sinoite (disilicon dinitride oxide), Sc(Si), charge +1, spin 1, about C1 symmetry, nucleus: Si with 1 O at 1.59 Å and 3 N at 1.70 to 1.73 Å, 4.38 Å from the atom with the most spin | PBEsol on HSE06 geometries | net spin on the atom (in its Voronoi cell) -0.003 electrons